According to ωB97M-V/SMD//B3LYP-D4, Ge–H bond scission by HF(aq) in the GeH₂(SiH₃)–H cluster model of SiGe (explicit solvation by 3 extra waters, 1 molar etchant, direct channel, not via an adduct) (remark: this method missed its lab check) has an electronic energy of the entrance-channel complex relative to the separated-reactant asymptote of -16.4 kJ/mol, an electronic energy of the transition state relative to the separated reactants (Ge-F forms, Ge-H breaks and 4 H transfers) of 101.6 kJ/mol and an electronic energy of the post-reaction complex with respect to the separated reactants of -7.0 kJ/mol. At the DD-PBE0 on HSE06 geometries level, interstitial Ti in 4H-SiC [P63mc] (4H polytype, charge +3, spin 1/2, about Cs symmetry, nucleus: C with 4 Si at 1.91 to 2.13 Å and 1 Ti at 1.96 Å, 1.96 Å from the atom with the most spin) shows a ¹³C isotropic hyperfine parameter a_iso of -4.27 MHz, an anisotropic ¹³C HFC A_aniso (A∥ = A_iso + 2A_aniso) of -2.07 MHz and a N↑ − N↓ in the atom's Voronoi cell of 0.021 electrons. At the a mean-field microkinetic model on rev-vdW-DF2 (worse than guessing on published processes) level, thermal ALD of Ru on Ru(10-15) from Ru(Me-amd)2(CO)2, then HCOOH (doses: 10 Pa for 2 s then 100 Pa for 10 s, with 5 s purges, Me-amd: N,N'-dimethylacetamidinate) (remark: this model missed its lab check; every site acts as a step edge in the model; the precursor already loosens a ligand as it lands; the model has no sink for the precursor's carbon, so any that stays limits growth; no sign that the precursor is stable; the precursor may go on decomposing, so the real window may end far lower; the film may be impure; by-products leave only because the model's crowding weakens their binding; near this end, growth that counts as self-limited may still rise with the dose) shows an atomic layer deposition window, upper temperature (scanned 50–400 °C) of 400 °C. At the scalar-relativistic MP2 level, a neutral Ti atom interacting with a neutral Se atom in vacuum (lowest state found, referenced to the free atoms) (remark: not checked against measurements) shows an energy relative to the separated atoms at R = 0.6 Å of 712.8 eV, an energy relative to the separated atoms at R = 0.7 Å of 433.9 eV, an energy relative to the separated atoms at R = 0.8 Å of 275.7 eV, an energy relative to the separated atoms at R = 0.9 Å of 176.2 eV, an energy relative to the separated atoms at R = 1 Å of 112.7 eV and an energy relative to the separated atoms at R = 1.2 Å of 45.93 eV.